Calculated properties

1. amorphous SiO2 with 4.1 F per nm², ligand transfer F* + HCOOH → HCOO* + HF, which hands HCOO to a top Si atom (originally bonded to 3 O and 1 F), 1.45 nm² cell: transition-state theory on ωB97M-V//r2SCAN+rVV10 (remark: r2SCAN+rVV10 missed its lab check on barriers; one patch of a glass that a learned potential made; the surface is metastable, as it has a lower form) lg(r/s⁻¹) per free surface site at 150 °C, starting from the gas at a pressure of 1 Torr -5.7, lg(r/s⁻¹) per free surface site at 250 °C, starting from the gas at a pressure of 1 Torr -4.5, lg(r/s⁻¹) per free surface site at 350 °C, starting from the gas at a pressure of 1 Torr -3.7, log10 of the first-order rate constant in s⁻¹ for reaction of the adsorbed reactant at 150 °C -1.4, log10 of the first-order rate constant in s⁻¹ for reaction of the adsorbed reactant at 250 °C 1.0, log10 of the first-order rate constant in s⁻¹ for reaction of the adsorbed reactant at 350 °C 2.7